Calculated properties

ScZr$_{2}$ZnO in P4/mmm, #123 / DFT (r2SCAN) / electrons per atom (filled shells, Sc 3d) 1.9 / band centre from the Fermi level (filled shells, Sc 3d) -2.05 eV / electrons per atom (filled shells, Zr 4d) 3.2 / band centre from the Fermi level (filled shells, Zr 4d) -1.95 eV / electrons per atom (filled shells, Zn 3d) 9.9 / band centre from the Fermi level (filled shells, Zn 3d) -7.08 eV
HfTi$_{2}$ZnN in P4/mmm, #123 / DFT (r2SCAN) / electrons per atom (filled shells, Hf 5d) 3.2 / band centre from the Fermi level (filled shells, Hf 5d) -2.45 eV / electrons per atom (filled shells, Ti 3d) 2.9 / band centre from the Fermi level (filled shells, Ti 3d) -1.95 eV / electrons per atom (filled shells, Zn 3d) 9.9 / band centre from the Fermi level (filled shells, Zn 3d) -7.24 eV
Ho$_{5}$Rh$_{3}$ in P6$_{3}$/mcm, #193 / DFT (r2SCAN) / electrons per atom (filled shells, Ho 5d) 2.0 / band centre from the Fermi level (filled shells, Ho 5d) -2.29 eV / electrons per atom (filled shells, Rh 4d) 8.4 / band centre from the Fermi level (filled shells, Rh 4d) -2.66 eV
TlBaLaBr6 in P-31c / r²SCAN+rVV10 / electrons per atom (filled shells, La 4f) 0.2 / band centre from the valence band top (filled shells, La 4f) -1.18 eV / electrons per atom (filled shells, Br 4p) 5.5 / band centre from the valence band top (filled shells, Br 4p) -1.54 eV